DFT results

ScTiGe4 (space group Amm2)
functional: r²SCAN+rVV10
net moment: 0.00 μB/atom

DySbTe₃ (space group R3m, #160)
functional: r²SCAN+rVV10
density: 6.67 g/cm³
energy above competing phases: 28 meV/atom

YZr3N4 (space group Pm-3m)
functional: DFT (r2SCAN)
bulk modulus: 238 GPa

lanthanum zirconate (La₂Zr₂O₇) (space group Fd3̄m, #227)
functional: DFT (r2SCAN)
computed band gap: 4.55 eV

Al₃Sr₃Ge₂SbO₁₄ (space group P321, #150)
functional: G0W0 from r²SCAN (with r²SCAN's spin-orbit coupling added)
computed least direct gap by G0W0 with spin-orbit coupling: 6.64 eV
computed excess of the least direct gap over the band gap by G0W0 with spin-orbit coupling: 0.07 eV

ZrMgN₂ (space group I4₁/amd, #141), vacancy: N
functional: r²SCAN, with the LDA for the positron, unrelaxed
positron lifetime with N missing: 139 ps

(213̄1) Eu₃Ge₅ surface (space group P6̄2m, #189)
functional: DFT (r2SCAN)
surface energy: 0.82 J/m2

(101) Co₄TiGe₃ surface (space group P4/mmm, #123)
functional: DFT (r2SCAN)
work function: 3.89 eV